Computed values

Calculations on tantalum-site yttrium in tantalum disilicide (TaSi2) (space group P6222) with r²SCAN yield a net Bader charge of yttrium of 1.33 e, an Y magnetic moment of 0 Bohr magnetons, a trace of the relaxation volume tensor of 11.6 Å3, a minimum Y-Si distance of 2.68 Å and a minimum Y-Ta distance of 3.25 Å.

With harmonic transition-state theory on optB88-vdW//rev-vdW-DF2, we obtain for cleavage of Nb(CH3)3Cl2* into Nb(CH2)(CH3)2Cl2* + H* on a NbSi2(10-12) slab terminated by Si and pre-covered by 6.5 CH3 per nm² (lateral cell area: 1.53 nm²) (remark: the same calculation in rev-vdW-DF2 missed its lab check on clean surfaces' barriers; the surface itself rearranges; the barrier may be far too high, as the path may not begin at the reactant's lowest pose; the saddle has no imaginary mode on a rigid slab; the layer rearranges into a higher form than its reference, and a lower one may exist; may include a further rebuilding of the surface; may be too fast, as any rise to the separated fragments isn't counted) a log10 of the rate constant of the forward reaction in s⁻¹ at 200 °C of -4.2, a log10 of the rate constant of the forward reaction in s⁻¹ at 300 °C of -2.1 and a log10 of the rate constant of the forward reaction in s⁻¹ at 400 °C of -0.7.

With LAK on r2SCAN geometries, we obtain for an O atom (bonded to 2 In and 2 Zn; 3.32 Å from the defect) at interstitial H (charge -1; as a hydroxyl; nearest metals Zn at 2.3 Å, Zn at 2.4 Å, Zn at 2.4 Å, In at 2.7 Å and Zn at 2.8 Å) in amorphous oxide of In and Zn in the atomic ratio 1:3 (remark: such values missed their lab check; a learned potential made the glass; it may ionize in a larger cell; metals trap two of the electrons, and in HSE06 such forms are almost never as stable as charge +1; includes a lasting rearrangement of the glass) a ¹⁷O NMR quadrupolar coupling parameter C_Q of 2.19 MHz.

Calculations on S on N's site with added H near the interface of Al2O3 on GaN(0001) (4.1 Å into the GaN from interface 1, the Ga face, (0001), of GaN against Al2O3) with HISS (remark: one site in one model; shallow levels aren't counted; its depth differs with its charge) yield an equilibrium charge state with EF = E_VBM of GaN of 2 e and a stable defect charge state at EF = EC of GaN of 0.00 e.

Calculations on gaseous HfH(iPr)3 (name: hydridotriisopropylhafnium) with G0W0@ωB97X-D3(BJ)//ωB97X-D3(BJ) (remark: not checked against measurements) yield an ionization energy of occupied level 13, counted from the highest, degenerate levels grouped of 18.6 eV, an ionization energy of occupied level 14, counted from the highest, degenerate levels grouped of 18.9 eV, an ionization energy of occupied level 15, counted from the highest, degenerate levels grouped of 22.3 eV and an ionization energy of occupied level 16, counted from the highest, degenerate levels grouped of 24.4 eV.

With HSE06, we obtain for germanium-site scandium in quartz-type germanium dioxide (remark: less sure for a partly filled d or f shell; the host's gap may be too narrow; not checked against measurements) a (+/-) level relative to the valence band maximum of 1.68 eV and a (+/-) level's depth below the conduction band minimum of 3.90 eV.

With r²SCAN, we obtain for the recoil ejection of Al(OH2) from the surface of AlN(0001) with OH on three in four of the top Al atoms and H2O on the rest (center-of-mass impulse on Al(OH2) along the outward normal, with its Al atom 2.36 Å below the highest atom and 3 Al-N bonds to the substrate, cell area 1.00 nm², T = 0 K) a mean length of its Al-N bonds to the surface before the kick of 1.87 Å, a d(Al-O) within the group, prior to the kick of 1.86 Å, a mean oxygen-hydrogen bond length within the group before the kick of 1.01 Å, a group Bader charge q_Bader before recoil of 2.36 e, an initial Bader charge of the Al recoil atom of 2.41 e and a pre-recoil average Bader net charge of the nitrogen atoms bonded to it of -2.38 e.

Calculations on grain-boundary diffusion of H in the fcc Cu Σ5 (001) twist boundary with r²SCAN (remark: this method missed its lab check) yield a diffusion barrier of interstitial H along [310] of 0.26 eV and a diffusion barrier of interstitial H along [-130] of 0.26 eV.

With ωB97M-V/SMD//B3LYP-D4, we obtain for the aqueous cleavage of the Ge-Ge bond of GeH3-GeH3 (a cluster model of germanium) by OH⁻ with N(CH3)4⁺ (3 further explicit waters, etchant at 1 mol/L, its parts already together, direct path with no adduct) (remark: this method missed its lab check; a structure keeps a stray imaginary mode) a ΔE_elec of the H-transfer transition state TS2 vs. separated reactants of 56.0 kJ/mol.

With ωB97M-V/C-PCM//B3LYP-D4, we obtain for the aqueous oxidation of the Zn-Se bond of Zn(OH)(H2O)2-SeH (a cluster model of ZnSe) by H2O2 (3 further explicit waters, etchant at 1 mol/L, multistep oxidation) (remark: this method missed its lab check; probably too high, as this functional overestimates saddles with a long O-O bond; includes the metal's uptake of water; the metal may hold too few waters) a relative Gibbs energy of TS2 at 25 °C (forming Se–O, breaking Zn–Se and O–O, transferring H, separated reactants = 0) of 101.9 kJ/mol.

With HSE06, we obtain for a gallium antisite on the zinc site next to an oxygen self-interstitial in IGZO (InGaZnO4) (space group P2/m) (ordered cation arrangement, net magnetization 0 μB (q = +1), 1 μB (q = 0), local-minimum rather than ground-state structure for q = +1) (remark: a lower electronic state was found; one charge is never the lowest (negative U); the pair isn't bound at some charges; from an extrapolated curve; such values missed their lab check) an energy released on relaxing charge state 0 from the equilibrium geometry of charge state +1 to its own of 4.17 eV.

Calculations on an In atom (neighbours O at 2.13, 2.15, 2.16, 2.19, 2.20 and 2.26 Å; nearest metal Zn at 2.90 Å; 5.13 Å from the defect) at an O vacancy with one H 3.8 Å away (charge 0; as H on metal; the missing O was bonded to 1 In and 2 Ga; the metals nearest to the vacant site are In at 1.5 Å, Ga at 1.8 Å, Zn at 2.3 Å, Ga at 2.8 Å and Zn at 3.7 Å) in amorphous In-Ga-Zn oxide (In:Ga:Zn = 1:2:1) with HSE06 on r2SCAN geometries (remark: not checked against measurements; a learned potential made the glass; this method's Ga and In couplings were 30 to 70% too small in two measured radicals; the isotropic part lacks core polarization; this form is never the stable one in HSE06) yield a Fermi contact term for ¹¹⁵In of 38.3 MHz, a smallest-magnitude principal value of the ¹¹⁵In hyperfine tensor of 35.9 MHz, a ¹¹⁵In A-tensor principal value (middle by absolute value) of 35.9 MHz and a ¹¹⁵In hyperfine interaction along the principal axis of strongest coupling of 43.1 MHz.

With DD-RSH-CAM, we obtain for indium-site cerium in InAl7N8 (space group Cm) (alloy with ordered site occupancies) (remark: not checked against measurements) a photoluminescence linewidth at 300 K for recombination of a valence-band hole with the defect in charge state 0 of 0.65 eV.

Calculations on an In atom (bonded to 6 O; 2.82 Å from the defect) at interstitial H (charge +1; as a hydroxyl; nearest metals In at 2.6 Å, In at 2.7 Å, In at 2.8 Å, In at 2.9 Å and In at 3.0 Å) in amorphous oxide of In and Zn in the atomic ratio 2:1 with LAK on r2SCAN geometries (remark: such values missed their lab check, which had only other elements; a learned potential made the glass; the sign means little, as η is near 1) yield an indium-115 quadrupolar coupling C_Q of -105 MHz.

With r2SCAN+rVV10, we obtain for the band of the Si-N stretch of NH2 bonded to Si (the lower in wavenumber of 2 such; one mode per cell) at the reacting site after the step N-H* + HfCl4 → N-HfCl3* + HCl on amorphous Si3N4 with 4.3 NH2 and 4.3 NH per nm² (1.2 nm² cell) (remark: not checked against measurements; one small patch, and a learned potential made the glass; the product may have lower forms) a per-cell infrared absorption intensity for light polarized normal to the surface of 16 km/mol.

With rev-vdW-DF2//r2SCAN+rVV10, we obtain for the reaction Cu* + 2 Cl* + 2 CH3SH(g) → Cu vacancy + Cu(SCH3)2(g) + 2 HCl(g) at a top Cu atom (originally bonded to 4 Cl) on CuCl2(001) facet (A = 1.67 nm² per surface cell) (remark: r2SCAN+rVV10 missed its lab check on which materials etch; a lower magnetic state may exist; its electronic state is in doubt) an overall reaction energy per removed atom of 2.70 eV.

Calculations on aqueous [Mg(SO4)(OH)(H2O)4]⁻ (octahedral, singlet, ligand bound by 1 sulfuryl O; ligand, in any protonation state: sulfate) with ωB97M-V/SMD//B3LYP-D4 with no outer waters yield an energy of the highest occupied molecular orbital of -9.752 eV, an orbital energy of the possibly diffuse LUMO of 0.630 eV, a continuum solvation free energy ΔG_solv of -418.9 kJ/mol and a dipole moment in the center-of-mass frame of 18.75 D.

Calculations on the elementary step CH3OH* + O* ⟶ CH3O* + OH* on O-precovered Mo(110) at 10.7 O per nm² (lateral cell area: 1.12 nm²) with harmonic transition-state theory on optB88-vdW//rev-vdW-DF2 (remark: the same calculation in rev-vdW-DF2 missed its lab check on clean surfaces' barriers; the layer rearranges into a lower form than its reference; the layer has a lower arrangement that the search missed; the layer rearranges into a higher form than its reference, and a lower one may exist) yield a common logarithm of the rate constant of the back reaction in s⁻¹ per site, at 300 °C and unit coverages of 1.7.

With r2SCAN+rVV10, we obtain for chromium-doped zinc blende GaN, 4.17 at.% on the cation sublattice (relaxed lattice parameters and positions (zero stress), one Ga46Cr2N48 SQS, no configurational averaging) a volume per cation site of 22.67 Å3 and a total magnetization of the cell, spin only, initialized ferromagnetically of 6 Bohr magnetons.

Calculations on a Ga atom (bonded to 5 O at 1.85 to 2.29 Å; bonded to the added O; 1.4 Å into the amorphous InGa3Zn2O8 from the interface) at interstitial O (charge -2; 0.8 Å into the amorphous InGa3Zn2O8 from the interface) in a stack of non-crystalline Al2O3 layer over a non-crystalline InGa3Zn2O8 underlayer with HSE06 ΔSCF (remark: atoms' shifts narrowly missed their lab check; one small model of the interface; includes a wider rearrangement of the stack; atoms move off their sites) yield a Ga 2p binding energy shift with respect to the same atom without the defect of -0.83 eV.

With transition-state theory on HSE06-D3(BJ)//r2SCAN+rVV10 with a CCSD(T) cluster correction, we obtain for the reaction O-SiMeCl2* + NH3 → O-SiMeCl(NH2)* + HCl (co-reactant's ligand exchange; following O-H* + SiMeCl3 → O-SiMeCl2* + HCl; the grafted Si is bonded to one O of the surface) on SiO2(101) (α-cristobalite, 4.9 single silanols/nm²) (lateral cell size 1.63 nm²) (remark: r2SCAN+rVV10 missed its lab check on barriers; the products lie above the transition state) a log10 of the number of barrier crossings per second per free site from the gas at 1 Torr and 100 °C of -2.3, a log10 of the number of barrier crossings per second per free site from the gas at 1 Torr and 200 °C of -1.7, a log10 of the number of barrier crossings per second per free site from the gas at 1 Torr and 300 °C of -1.2, a log10 of the number of barrier crossings per second per free site from the gas at 1 Torr and 400 °C of -0.9, a log10 of the first-order rate constant in s⁻¹ for barrier crossing from the adsorbed state at 100 °C of -0.4 and a log10 of the first-order rate constant in s⁻¹ for barrier crossing from the adsorbed state at 200 °C of 1.9.

With HSE06, we obtain for hafnium-site magnesium next to hafnium-site tungsten in HZO (HfZrO4) (space group Pc) (polar orthorhombic phase, Hf and Zr in alternate (001) planes, charge -2, spin 1, about C1 symmetry, nucleus: Zr with 7 O at 2.07 to 2.31 Å, 3.4 Å from the atom with the most spin) (remark: not checked against measurements) a ⁹¹Zr quadrupole coupling constant CQ of -20.8 MHz and an EFG asymmetry parameter η of 0.69.

With r2SCAN+rVV10, we obtain for the ligand transfer F* + AlCl(CH3)2 → CH3* + AlFCl(CH3), which hands CH3 to a top Al atom (originally bonded to 6 F; already with 2 CH3 in place of as many F) on 6-fold site of α-AlF3(01-12) (A = 1.92 nm² per surface cell) (remark: not checked against measurements) an adsorption energy before reaction (negative if bound) of -2.11 eV.

Calculations on Sc on Zr's site next to Ti on Zr's site in monoclinic ZrO2 (space group P21/c) (charge 0, spin 1/2, about C1 symmetry, nucleus: Ti with 7 O at 1.81 to 2.44 Å, part of the defect, 4.21 Å from the atom with the most spin) with r2SCAN on HSE06 geometries (remark: transition-metal guests' couplings missed their lab check; a lower, rearranged state exists; in a test radical the isotropic part was over 25% off the all-electron value) yield an isotropic HFCC of titanium-47 of 0.14 MHz and an A_dip(⁴⁷Ti) (A∥ = A_iso + 2A_dip) of -0.04 MHz.